Calculated properties

Q: What does r²SCAN+rVV10 give for an antiparallel bilayer of CdI<sub>2</sub>-structured ZnCl<sub>2</sub> atop GaS in the AbbA BaC stacking order (site letters run upward, cations lowercase and anions uppercase, layers constrained to equal in-plane lattice constants) (remark: not checked against measurements)?
A: The valence band edge E<sub>v</sub> relative to the upper vacuum level (at fractional position 0.27 along the line from Γ to K) is -6.420 eV, the proportion of the valence-band-edge state localised in layer 1 from the bottom is 97 %, the proportion of the valence-band-edge state localised in layer 2 from the bottom is 3 %, the conduction band minimum at M relative to the top vacuum level is -3.625 eV, the CBM weight on layer 1 from the bottom is 99 % and the CBM weight on layer 2 from the bottom is 1 %.

Q: What does rev-vdW-DF2 with spin-orbit coupling give for a 6-layer stack of BN in Ab Bc Ca Bc Ab Bc stacking (stacking sequence read from the bottom up, capital letters denote anions) (remark: not checked against measurements)?
A: The E<sub>VBM</sub>(K) − E<sub>vac</sub> (top side) is -5.905 eV, the proportion of the valence-band-edge state localised in layer 1 from the bottom is 100 %, the proportion of the valence-band-edge state localised in layer 2 from the bottom is 0.00 %, the proportion of the valence-band-edge state localised in layer 3 from the bottom is 0.00 %, the proportion of the valence-band-edge state localised in layer 4 from the bottom is 0.00 % and the proportion of the valence-band-edge state localised in layer 5 from the bottom is 0.00 %.

Q: What does DFT-LDA give for a bilayer of GaSe-type Ga2SSe (S-Ga-Ga-Se from the bottom) on HfS2 in AbC AbbA stacking (sites lettered from the bottom, anions in capitals, strained to a common lattice) (remark: not checked against measurements)?
A: The vacuum-aligned VBM (upper-side vacuum) is -5.953 eV and the CBM vs. vacuum (top surface) is -5.198 eV.

Q: What does r²SCAN+rVV10 give for a bilayer of MoSiGeN4 (N-Si-N-Mo-N-Ge-N from the bottom) in AbBcBbA CaAbAaC stacking (sites lettered from the bottom, anions in capitals) (remark: not checked against measurements)?
A: The VBM at Γ relative to the vacuum level above is -5.812 eV, the proportion of the valence-band-edge state localised in layer 1 from the bottom is 1 %, the proportion of the valence-band-edge state localised in layer 2 from the bottom is 99 %, the vacuum-aligned CBM at K (top-side vacuum reference) is -5.001 eV, the CBM weight on layer 1 from the bottom is 100 % and the CBM weight on layer 2 from the bottom is 0.00 %.

Q: What does rev-vdW-DF2 with spin-orbit coupling give for a bilayer of GaSe-type GaInS2 (S-In-Ga-S from the bottom) on GaSe-type GaInS2 (S-Ga-In-S from the bottom) in AbbA BccB stacking (sites lettered from the bottom, anions in capitals) (remark: not checked against measurements)?
A: The valence band edge E<sub>v</sub> relative to the upper vacuum level (at fractional position 0.21 along the line from Γ to K) is -6.082 eV, the proportion of the valence-band-edge state localised in layer 1 from the bottom is 50 %, the proportion of the valence-band-edge state localised in layer 2 from the bottom is 50 %, the zone-center conduction-band minimum (CBM) measured from the upper-surface vacuum level is -4.679 eV, the CBM weight on layer 1 from the bottom is 50 % and the CBM weight on layer 2 from the bottom is 50 %.

Q: What does HSE06 on r²SCAN+rVV10 geometries give for a bilayer of ZrSSe (Se-Zr-S from the bottom) on GaSe in AbbA BaC stacking (sites lettered from the bottom, anions in capitals, strained to a common lattice) (remark: not checked against measurements)?
A: The valence band edge E<sub>v</sub> relative to the upper vacuum level (at fractional position 0.18 along the line from Γ to K) is -6.153 eV, the proportion of the valence-band-edge state localised in layer 1 from the bottom is 88 %, the proportion of the valence-band-edge state localised in layer 2 from the bottom is 12 %, the conduction band minimum at M relative to the top vacuum level is -4.947 eV, the CBM weight on layer 1 from the bottom is 0.00 % and the CBM weight on layer 2 from the bottom is 100 %.

Task: estimate the HSE06 on r²SCAN+rVV10 geometries result for a bilayer of WSiGeN4 (N-Si-N-W-N-Ge-N from the bottom) on WSi2N4 in AbBcBbA BcCaCcB stacking (site letters run upward, cations lowercase and anions uppercase, layers constrained to equal in-plane lattice constants) (remark: not checked against measurements).
Answer: VBM at Γ relative to the vacuum level above -5.872 eV, proportion of the valence-band-edge state localised in layer 1 from the bottom 91 %, proportion of the valence-band-edge state localised in layer 2 from the bottom 9 %, vacuum-aligned CBM at K (top-side vacuum reference) -3.536 eV, CBM weight on layer 1 from the bottom 0.00 % and CBM weight on layer 2 from the bottom 100 %

Q: What does r²SCAN+rVV10 give for a single H-MoTe<sub>2</sub> sheet lying on a polar single sheet of CuBiP<sub>2</sub>S<sub>6</sub> (√3×√3 on 1×1 cells, rotated by 30°, the polar layer strained to fit, the polar layer's dipole away from H-MoTe2, which lies on its side without the Cu) (remark: not checked against measurements)?
A: The E<sub>V</sub> − E<sub>vac</sub>(top) at Γ in the supercell's folded Brillouin zone is -5.072 eV, the proportion of the valence-band-edge state localised in layer 1 from the bottom is 0.00 %, the proportion of the valence-band-edge state localised in layer 2 from the bottom is 100 %, the conduction band minimum relative to the vacuum above (at K in the supercell's folded zone) is -3.967 eV, the CBM weight on layer 1 from the bottom is 89 % and the CBM weight on layer 2 from the bottom is 11 %.

Task: estimate the rev-vdW-DF2 with spin-orbit coupling result for a bilayer of GaSe-type Ga2SeTe (Te-Ga-Ga-Se from the bottom) on GaSe-type Ga2SeTe (Se-Ga-Ga-Te from the bottom) in AbbA BaaB stacking (sites lettered from the bottom, anions in capitals) (remark: not checked against measurements).
Answer: VBM at Γ relative to the vacuum level above -5.305 eV, proportion of the valence-band-edge state localised in layer 1 from the bottom 50 %, proportion of the valence-band-edge state localised in layer 2 from the bottom 50 %, zone-center conduction-band minimum (CBM) measured from the upper-surface vacuum level -4.621 eV, CBM weight on layer 1 from the bottom 50 % and CBM weight on layer 2 from the bottom 50 %

Task: estimate the r²SCAN+rVV10 result for a bilayer of GaSe-type GaInS2 (S-Ga-In-S from the bottom) on HfSe2 in AbC BccB stacking (site letters run upward, cations lowercase and anions uppercase, layers constrained to equal in-plane lattice constants) (remark: not checked against measurements).
Answer: VBM at Γ relative to the vacuum level above -6.244 eV, proportion of the valence-band-edge state localised in layer 1 from the bottom 100 %, proportion of the valence-band-edge state localised in layer 2 from the bottom 0.00 %, conduction band minimum at M relative to the top vacuum level -5.387 eV, CBM weight on layer 1 from the bottom 99 % and CBM weight on layer 2 from the bottom 1 %

Q: What does DFT-LDA give for a bilayer of GaSe-type GaInSe2 (Se-In-Ga-Se from the bottom) on SnSe2 in AbC BaaB stacking (site letters run upward, cations lowercase and anions uppercase, layers constrained to equal in-plane lattice constants) (remark: not checked against measurements)?
A: The vacuum-aligned VBM (upper-side vacuum) is -5.763 eV and the CBM vs. vacuum (top surface) is -5.259 eV.

Task: estimate the HSE06 on r²SCAN+rVV10 geometries result for monolayer HfSSe on monolayer HfS<sub>2</sub>, Se-Hf-S from the bottom, in AbC AbC stacking (site letters run upward, cations lowercase and anions uppercase, layers constrained to equal in-plane lattice constants) (remark: not checked against measurements).
Answer: VBM at Γ relative to the vacuum level above -6.275 eV, proportion of the valence-band-edge state localised in layer 1 from the bottom 0.00 %, proportion of the valence-band-edge state localised in layer 2 from the bottom 100 %, conduction band minimum at M relative to the top vacuum level -4.901 eV, CBM weight on layer 1 from the bottom 76 % and CBM weight on layer 2 from the bottom 24 %